First-principles data

[transition-state theory on rev-vdW-DF2//r²SCAN+rVV10 (no better than guessing on published processes)] amorphous WO3 with 4.1 OH per nm² (a model of tungsten's native oxide) versus amorphous SiO2 with 4.1 OH per nm², initial uptake of tricarbonyl(trimethylenemethane)ruthenium after the inhibitor (dimethylamino)trimethylsilane (100 Pa; a layer with a one-molecule gap in each cell wherever it stays), precursor at 10 Pa (remark: this method missed its lab check on sticking probabilities; first steps on ideal surfaces, not a film's selectivity; one patch of a glass that a learned potential made; the limits are for a further step that takes 1 s or no time; the reference surface relaxed to a lower form; the slab has a lower form; this approach missed its lab check on selectivity; uptake on SiO2 is rough; uptake on oxidised W is rough): lower bound of log10 of the oxidized-W-to-SiO2 uptake-rate ratio at 250 °C = 1.7, upper limit of the base-10 logarithm of the uptake rate on oxidised tungsten relative to SiO2 at 250 °C = 4.2